Simulation summary

formula  case  theory  remark  result
interstitial Cl in amorphous In-Ga-Zn oxide (In:Ga:Zn = 1:4:1)  at a site where it rests at charge -1 as a chloride ion, with Cl bonded to Zn at 2.33 Å, In at 2.71 Å, Fermi level at the conduction band minimum, against ½Cl2  DD-PBE0  a learned potential made the glass; not checked against measurements; one site in one model  formation energy of the defect in the -1 charge state -1.62 eV
incoming O atom adsorbed on Mo(110) with 4.6 O per nm² already on the surface  1.75 nm² of surface per periodic cell  rev-vdW-DF2  this method missed its lab check on clean surfaces  formation energy with H₂O(g) and H₂(g) as reference states -1.66 eV
single N-for-O substitution in an amorphous InGaZnO₄ model obtained by cooling at 270 K ps⁻¹  in place of an O atom that was bonded to Zn at 1.87 and 1.98 Å and In at 2.08 and 2.22 Å, Fermi level at the bottom of the conduction band, with 1/2 N₂ and 1/2 O₂ as references  HSE06 (relaxed in HSE06)  a learned potential made the glass; not checked against measurements, and a related check on crystals missed; one site in one model; includes a lasting rearrangement of the glass  formation energy of the defect in the +1 charge state 5.38 eV
Ga vacancy near the interface of Al2O3 on GaN(0001)  3.4 Å into the GaN from interface 1, the Ga face, (0001), of GaN against Al2O3, at a site bonded to 4 N, Fermi level at the VBM of GaN, against α-Ga  HISS  one site in one model; not converged with the cell's size; a hybrid's energy for a metal is a doubtful reference; not checked against measurements  formation energy, charge state -3 14.23 eV
interstitial molecular O₂ in amorphous indium gallium oxide (In:Ga = 2:1)  at a site beside a void where it rests at charge 0 as a triplet O2 molecule, with O bonded to In at 2.60 Å, and O bonded to In at 2.54 Å, Fermi level at the conduction band minimum, against O2 gas  HSE06 (relaxed in HSE06)  a learned potential made the glass; not checked against measurements, and a related check on crystals missed; without dispersion; one site in one model; includes a lasting rearrangement of the glass  formation energy of the defect in the 0 charge state 0.78 eV; formation energy of the defect in the -1 charge state -0.01 eV; formation energy of the defect in the -2 charge state -0.94 eV
CH₃CH₂C(O)CHCHCHCH on the (111) surface of nickel  -  optB88-vdW//rev-vdW-DF2  the same calculation in rev-vdW-DF2 missed its lab check  formation energy relative to CH₄(g), H₂O(g) and H₂(g) 5.90 eV
Co(cyclo[CCHCHCHCH]) adsorbed on Co/Si-terminated CoSi(100)  -  rev-vdW-DF2  this method missed its lab check  formation energy w.r.t. Co(s) + CH₄(g) + H₂(g) 5.13 eV
N on O's site in amorphous In-Ga oxide (In:Ga = 1:1)  at an O site originally bonded to Ga at 1.82 Å, Ga at 2.01 Å, In at 2.16 Å, In at 2.20 Å, Fermi level at the conduction band minimum, against ½N2 and ½O2  HSE06 (relaxed in HSE06)  a learned potential made the glass; not checked against measurements, and a related check on crystals missed; one site in one model; includes a lasting rearrangement of the glass  formation energy of the defect in the -1 charge state 4.04 eV
adsorbed Mo(NH₂)(HF)F on β-phase Mo₂N(001) with a mixed Mo–N termination  -  RPBE//rev-vdW-DF2  the same calculation in rev-vdW-DF2 missed its lab check  formation energy referenced to solid Mo and gas-phase HF, NH₃ and H₂ -1.07 eV
O interstitial in amorphous In-Ga-O (In:Ga = 3:1)  site geometry at q = 0: peroxide, O(1)–Ga 2.07 Å, O(1)–In 2.25, 2.61 Å, O(2)–In 2.05, 2.19 Å, E_F = E_C, ½O₂ reference  DFT-HSE06  a learned potential made the glass; not checked against measurements, and a related check on crystals missed; one site in one model  formation energy of the defect in the 0 charge state 1.04 eV; formation energy of the defect in the -2 charge state 0.05 eV
BO on the (211) surface of rhodium  -  RPBE//rev-vdW-DF2  the same calculation in rev-vdW-DF2 missed its lab check  formation energy relative to BH₃(g), H₂O(g) and H₂(g) -2.24 eV
CH₃CH₂CH₂ adsorbed at the Ni-terminated (100) face of δ-Ni₂Si, with axes b < a < c  -  optB88-vdW//rev-vdW-DF2  the same calculation in rev-vdW-DF2 missed its lab check  formation energy with CH₄(g) and H₂(g) as reference states 1.44 eV